Simulation summary

CH<sub>3</sub>Cl adsorbed on the Al/Ni termination of NiAl(110) | optB88-vdW//rev-vdW-DF2 (remark: the same calculation in rev-vdW-DF2 missed its lab check) | E<sub>ad</sub> (negative = bound): -0.37 eV | formation energy referenced to gas-phase CH<sub>4</sub>, HCl and H<sub>2</sub>: 0.46 eV
bare Si(100), with buckled dimers (p(2×2)), Ru atom (bonded to 9 C, and to Si of the surface) of intact adsorbed RuCp2, coverage 0.85 per nm² | r2SCAN+rVV10 (remark: partly dissociated, with a bond stretched by over 18%) | smallest bond length d(Ru–C): 2.13 angstrom | longest Ru–C bond: 2.26 angstrom | distance from adsorbate Ru to the bonded surface Si atom: 2.40 angstrom | height relative to the topmost heavy atom of the surface before adsorption: 2.2 angstrom